[HSE06 hybrid DFT] BeZn3S4 (I-42m), (100)-oriented surface, thickness t = 7.8 Å: theoretical band gap = 2.1 eV
[r2SCAN+SOC] CaZr3N4 (P63/mmc), Hf on the Zr site (site 2 of 2), 1 out of 18 (remark: doubtful: it includes the strain energy of another functional's geometry): substitutional energy = -0.1 eV